Computed values

Q: What does DFT-r2SCAN give for interstitial hydrogen complexed with a fluorine-on-oxygen substitution in m-HfO2 (on the O site with 3 Hf neighbours at a mean 2.08 Å, net spin 1 μB at charge -1 and 0 μB at charge -2, in a metastable form at charge -2) (remark: one charge is never the lowest (negative U); one charge would lose its carrier to a band; from an extrapolated curve; such barriers missed their lab check, and real ones can be far lower)?
A: The Marcus electron-capture barrier, q = -1 is 0.32 eV.

Task: estimate the DD-r²SCAN result for As on Si's site next to interstitial H in α-quartz SiO2 (space group P3221) (net spin 0 μB at charge 0 and 1 μB at charge -1) (remark: it has rearranged away from the named sites; one charge is never the lowest (negative U)).
Answer: acceptor ionization energy (-/0) 8.96 eV and acceptor level (-/0) below E_c 1.62 eV

Q: What does optB88-vdW//rev-vdW-DF2 give for the reaction SiH2Br* → SiHBr* + H* on Si-terminated C49-TiSi2(021) (axes a < c < b) (remark: not checked against measurements)?
A: The surface reaction energy ΔE, each adsorbate in its own cell is -0.13 eV.

Q: What does ωB97M-V/SMD//B3LYP-D4 give for the aqueous cleavage of the Si-N bond of Si(NH2)2(OH)-NHSiH3 (a cluster model of silicon nitride) by water (helped by ethylenediamine) (3 further explicit waters, etchant at 1 mol/L, associative path) (remark: this method missed its lab check)?
A: The electronic energy ΔE of the prereaction complex referenced to the free reactants is -45.1 kJ/mol, the electronic energy of TS1 (Si–O bond formation and H transfer) relative to the separated reactants is -13.6 kJ/mol, the electronic energy of INT1 (adduct) relative to the isolated reactants is -37.6 kJ/mol, the electronic energy change from the isolated reactants to transition state 2 (hydrogen transfer) is -6.3 kJ/mol, the INT2 (adduct) electronic energy relative to infinitely separated reactants is -73.7 kJ/mol and the third transition-state electronic energy for 2 hydrogen transfers, referenced to infinitely separated reactants is -15.1 kJ/mol.

Q: What does DFT-r2SCAN give for an O-vacancy center (2 adjacent O exchanged for 2 N) near the interface in model 2 of the all-amorphous SiO2-on-InGaZnO4 heterostructure (1.3 Å into the amorphous InGaZnO4 from interface 2) (remark: one site in one model; a metastable level in HSE06; the glass itself may hold the carrier; a nearby site is lower; a lower state of another sort isn't counted; the defect moves or rebonds away from this site; includes a wider rearrangement of the stack; an unsure charge correction; the same calculation in HSE06 missed its lab check)?
A: The ε(+3/+2) − E_VBM, a-InGaZnO4 is 0.20 eV.

Task: estimate the HSE06 on r²SCAN geometries result for an O atom (bonded to 2 In and 1 Ga; 3.90 Å from the defect) at interstitial H (charge -1; as a hydroxyl; nearest metals In at 2.6 Å, In at 2.8 Å, Ga at 2.9 Å, Ga at 3.0 Å and Ga at 3.4 Å) in a-In-Ga-O (cation ratio In:Ga = 1:2) (remark: such values missed their lab check; a learned potential made the glass; metals trap two of the electrons, and in HSE06 such forms are almost never as stable as charge +1).
Answer: NQCC C_Q for ¹⁷O 5.95 MHz

Q: What does DFT-PBEsol give for P42/nmc-phase HfO2 with 6.25% La cation substitution, charge-compensated by vacancies on 1.56% of O sites, plus uncompensated vacancies on another 3.12% of O sites (stress-free, one quasi-random Hf30La2O61 cell) (remark: the same calculation in r2SCAN+rVV10 missed its lab check; the tetragonal cell is distorted, and is tetragonal only on average)?
A: The ε_r^S (static, mean) is 33.1, the smallest eigenvalue of the static ε_r tensor at zero strain change is 27.0, the median principal value of the static relative permittivity tensor, constant strain is 32.0 and the largest principal static relative permittivity ε^S is 40.3.

Q: What does r²SCAN + Landauer transport give for the asymmetric 50.1° grain boundary (2 -3 0)/(-2 8 -7) (Σ39) in fcc Ir (remark: this method missed its lab check)?
A: The specific resistance is 0.597 fΩ m², the mean electron reflection probability for incidence from the (2 -3 0) grain is 55.2 %, the mean electron reflection probability for incidence from the (-2 8 -7) grain is 54.2 % and the area-normalized Landauer conductance is 0.9151 ×10¹⁵ S/m².